{"compound": "Zr8In2C3N3", "space_group": "P-3m1", "system": "neutral C vacancy (site 1 of 2), 48-atom cell", "method": "DFT-HSE06", "mean density of states in a window of roughly ±0.4 eV centred on EF [states/eV per atom]": 0.265}
{"compound": "Hf2Zr4Nb2CN7", "space_group": "C2/m", "system": "close pair", "method": "r2SCAN+D3(BJ)-ATM", "mean density of states in a window of roughly ±0.4 eV centred on EF [states/eV per atom]": 0.346}
{"compound": "AuPSe4", "space_group": "P-1", "system": "Bi atom occupying a Se lattice site (site 3 of 4), 1 in 24", "method": "rVV10", "substitution energy [eV]": 0.5}
{"compound": "MgAg2GeSe4 (100)", "space_group": "I-4", "system": "11.9 Å film", "method": "DFT-HSE06", "valence band maximum below the vacuum level [eV]": 6.6}
{"compound": "SrAu2Zn2 (100)", "space_group": "I4/mmm", "system": "4.2 Å film", "method": "SevenNet-0 (machine-learned potential)", "specific surface energy [J m⁻²]": 0.7}
{"compound": "Sr2FeAuO6", "space_group": "R-3", "system": "Ca atom occupying a Sr lattice site, 1 in 6", "method": "DFT-HSE06", "remark": "not the ground state", "calculated largest gap near EF [eV]": 1.334, "calculated energy of the lowest unoccupied state relative to the highest occupied state [eV]": 1.334, "total magnetic moment per cell [Bohr magnetons]": 15, "largest atomic spin magnetic moment [Bohr magnetons]": 4.119}
{"compound": "ZrTi2V3C6", "space_group": "C2/m", "system": "Mn atom occupying a Ti lattice site, 1 in 4", "method": "DFT-r2SCAN", "substitution energy [eV]": 2.9}
{"compound": "B1 magnesium monoxide", "system": "Co atom occupying a Mg lattice site, 1 in 27", "method": "mBJ", "total magnetic moment per cell [Bohr magnetons]": 3, "largest atomic spin magnetic moment [Bohr magnetons]": 2.726}
{"compound": "Pd3CuIn2", "space_group": "P4/mmm", "method": "mBEEF", "mean density of states in a window of roughly ±0.2 eV centred on EF [states/eV per atom]": 0.373}
{"compound": "Ge2PtS2Te2", "system": "neutral Pt vacancy in a sheet, 35-atom cell", "method": "DFT-HSE06", "valence band maximum below the vacuum level [eV]": 6.1}
{"compound": "GeSe2 (germanium(IV) selenide)", "space_group": "I-42d", "system": "In atom occupying a Ge lattice site, 1 in 16", "method": "DFT-r2SCAN", "substitution energy [eV]": 0.3}
{"compound": "TiVN", "space_group": "P3m1", "system": "neutral Ti vacancy, 27-atom cell, from the pure elements", "method": "DFT-r2SCAN", "energy of formation [eV]": 4.1}